DFT results

Task: estimate the rev-vdW-DF2 result for gaseous Gd(iPr-guan)3 (from the crystal with space group P-1, 2 formula units per primitive cell).
Answer: μ 0.03 D, lowest harmonic frequency 30 1/cm and mean Gd-N bond length 2.410 Å

Q: What does PBE0-D3(BJ) give for gaseous TiI3?
A: The molecular dipole moment is 0.00 D, the highest occupied molecular orbital energy is -7.61 eV, the computed HOMO–LUMO separation is 4.33 eV, the vibrational energy at 0 K is 5.9 kJ mol⁻¹ and the S°(298 K) is 382 J/(mol K).

Q: What does ωB97X-D3(BJ) give for gaseous Al(SiHCl2)(CH3)Cl?
A: The μ is 1.42 D.

Q: What does ωB97X-D3(BJ) give for gaseous Mo(CO)5?
A: The μ is 2.78 D.